{"formula": "SrLi2AsP", "sg": "I4mm, tetragonal", "xc": "r2SCAN meta-GGA", "enthalpy of formation [eV atom⁻¹]": -1.0}